Be2Ge2PAs3 (C2) by PET-OMat-S (machine-learned potential) -> E_form -0.20 eV/atom
Sr2HgO3 (R-3m) by DFT-HSE06 -> E_form -2.07 eV/atom
BaPtZn (P63/mmc) by OFR2 (remark: doubtful: it includes the strain energy of another functional's geometry) -> E_form -0.68 eV/atom
Zn5S3SeTe (R3m) by DFT-HSE06 (remark: doubtful: it includes the strain energy of another functional's geometry) -> E_form -0.81 eV/atom
In5GaAs2Sb4 (Cm) by DFT-PBEsol -> E_form -0.10 eV/atom
Zr3Ti3Ge2Si (P-62m) by DFT-PBEsol -> E_form -0.85 eV/atom
Ti3Zn2In (P4/mmm) by DFT-r2SCAN -> E_form -0.22 eV/atom
In2PAs (P21/m) by MS2 (remark: doubtful: it includes the strain energy of another functional's geometry) -> E_form -0.11 eV/atom
Sc2SSe2 (Immm) by DFT-PBEsol -> E_form -1.77 eV/atom
Cd2MgHg2ZnS6 (Cm) by DFT-PBEsol -> E_form -0.64 eV/atom
NbNi2 (Cmcm) by DFT-PBEsol -> E_form -0.27 eV/atom
Ta2Co3Al (Cmmm) by DFT-r2SCAN -> E_form -0.17 eV/atom